Computed values

| crystal | symmetry | system | functional | net spin magnetic moment per cell [μ_B] | maximum site-projected spin moment [μ_B] |
|---|---|---|---|---|---|
| B3N2P | C222 | neutral N vacancy (site 1 of 3), 72-atom cell | LDA | 0.962 | 0.213 |
| Cs2InF5 | P4/mmm | neutral F vacancy (5-fold site), 32-atom cell | LDA | 1 | 0.213 |